DFT (r2SCAN) gives Te (tellurium) in P3_121, trigonal (remark: doubtful: two programs disagree under PBEsol) a linear thermal expansion coefficient parallel to the c axis at 300 K of -7.848 ppm/K. In experiments on Te (P3121), the linear thermal expansion coefficient is -1.6 10⁻⁶/K (A8, along c).